DFT results

Formula & Symmetry & System & Method & Result \\
\hline
MoReSe3S & - & sheet, +1.2% uniaxial strain along a shortest lattice vector & PBEsol & lattice constant a 6.396 Å; lattice constant b 11.13 Å; mean distance to the nearest neighbour 2.455 Å; height between the outermost atoms 3.578 Å; shortest distance from Se to its first shell of neighbours 2.487 Å; longest distance from Se to its first shell of neighbours 2.569 Å \\
PrFe$_2$Co$_2$Ge$_2$ & Pnnm & - & PBE & lattice constant a 6.758 Å; lattice constant b 7.863 Å; lattice constant c 4.034 Å \\